Calculated properties

Compound, Case, Method, Remark, Result
the reaction HCOOH* → HCO* + OH* on Ru(0001) precovered with 9.8 O per nm², 1.02 nm² cell, optB88-vdW//rev-vdW-DF2, "the same calculation in rev-vdW-DF2 missed its lab check on clean surfaces' barriers; the barrier may be too high, as the path starts above the reactants' lowest state; the layer rearranges into a higher form than its reference, and a lower one may exist", "activation barrier from the adsorbed reactant 0.87 eV; reverse activation barrier from the separately adsorbed products 0.25 eV; energy of the transition state less that on the clean surface, both relative to the gas 0.51 eV"
bond scission in Co(CO)3(NO)* to give Co(CO)3* and NO* on Si-terminated CoSi2(111) with a pre-existing H adlayer of 8.1 atoms per nm², surface cell area 1.12 nm², rev-vdW-DF2, "this method missed its lab check on clean surfaces' barriers; the layer rearranges into a lower form than its reference; counts from the reactant's rearranged layer; the top may be too high, as its layer is in a higher form than the reactant's; DFT didn't follow the whole path", activation barrier from the adsorbed reactant 0.35 eV
dissociation of adsorbed AlH3Cl into AlH3* and Cl* on Al-terminated ZrAl3(110) (D0₂₃ structure), -, RPBE//rev-vdW-DF2, -, activation barrier from the adsorbed reactant 0.16 eV
the reaction TiCpCl3* → TiCl3* + (Cp)* on Si/Ti-terminated C54-TiSi2(131) (axes a < b < c), -, r²SCAN+rVV10//rev-vdW-DF2, the same calculation in rev-vdW-DF2 missed its lab check; it probably has a faster way to split; DFT didn't follow the whole path, activation barrier from the adsorbed reactant 1.20 eV; energy of the transition state relative to the gas-phase reactant -1.71 eV
Mo(PF3)6(a) → Mo(PF3)5(a) + PF3(a) on hydrogen-precovered molybdenum (110) at 4.6 H nm⁻², surface cell area 1.75 nm², r²SCAN+rVV10//rev-vdW-DF2, "the same calculation in rev-vdW-DF2 missed its lab check on clean surfaces' barriers; a ligand is bound by another atom than usual; only an estimate, as no saddle converged", activation barrier from the adsorbed reactant 0.20 eV
the reaction SiHCH3* → SiCH3* + H* on Si-terminated HfSi(210) (axes b < c < a), -, optB88-vdW//rev-vdW-DF2, the same calculation in rev-vdW-DF2 missed its lab check, activation barrier from the adsorbed reactant 0.62 eV
reaction Ni(CH3NC(CH3)NCH2)(Me-amd)* → Ni(Me-amd)* + CH3NC(CH3)NCH2* on Al-terminated NiAl(100), "Me-amd: N,N'-dimethylacetamidinate", RPBE//rev-vdW-DF2, an earlier saddle may be higher, activation barrier from the adsorbed reactant 1.21 eV
breakdown of RhCl(CO) already adsorbed on rhodium (100) into RhCl* and CO*, -, rev-vdW-DF2, this method missed its lab check, activation barrier from the adsorbed reactant 0.39 eV